DFT results

Crystal  Symmetry  Case  Theory  Result
rhombohedral strontium carbonate  R3m, rhombohedral  -  PBEsol+D3(BJ)  lowest optical phonon at the zone centre (negative if imaginary) 186.9 cm⁻¹
InAl3P3As  P3m1  -  DFT (r2SCAN)  lowest optical phonon at the zone centre (negative if imaginary) 58.47 cm⁻¹
K2LaYO4  P2/m  +3.38% shear strain between [010] and [001]  DFT (r2SCAN)  lowest optical phonon at the zone centre (negative if imaginary) 86.47 cm⁻¹; mean electronic relative permittivity 3.415; long-wavelength refractive index (mean over directions) 1.848
NaSnAs  P3m1  -  DFT (LDA)  lowest optical phonon at the zone centre (negative if imaginary) 103.0 cm⁻¹
trigonal TiV2Si2C5  P3m1, trigonal  same cell size and shape as TiNb2Si2C5  PET-MAD-S 1.6 (machine-learned potential)  lowest optical phonon at the zone centre (negative if imaginary) 105.3 cm⁻¹
tetragonal Pd-Ni-Sn compound PdNiSn  P4/nmm, tetragonal  -  HISS  lowest optical phonon at the zone centre (negative if imaginary) 62.88 cm⁻¹
monoclinic cesium gold copper selenide (Cs2AuCuSe2)  C2/m, monoclinic  -  DFT (r2SCAN)  lowest optical phonon at the zone centre (negative if imaginary) 23.65 cm⁻¹; mean electronic relative permittivity 4.244; long-wavelength refractive index (mean over directions) 2.060
triclinic Cu2GaAlOSe3  P1, triclinic  same cell size and shape as Cu2InAlOSe3  DFT (PBEsol)  lowest optical phonon at the zone centre (negative if imaginary) 46.90 cm⁻¹